Simulation summary

crystal	case	functional	remark	net s spin on the atom (in its PAW sphere) [electrons]	net p spin on the atom (in its PAW sphere) [electrons]	net d spin on the atom (in its PAW sphere) [electrons]
low-density non-crystalline InGaZnO4 (mass density 5.24 g/cm³)	In atom (neighbours O at 2.06, 2.13, 2.17, 2.18, 2.28 and 2.42 Å; nearest metal In at 3.28 Å; 4.45 Å from the defect) at an O vacancy (charge +1; the missing O was bonded to 2 In and 2 Zn; nearest metals In at 1.8 Å, In at 2.1 Å, Zn at 2.2 Å, Zn at 2.3 Å and Ga at 3.4 Å)	LAK on r2SCAN geometries	a learned potential made the glass; this form is never the stable one in HSE06	0.002	0.002	0.001